First-principles data

Cu3PSe4 (Pmn21), C substituting for P, 1 in 4
functional: DFT (r2SCAN)
energy of substitution: 2.58 eV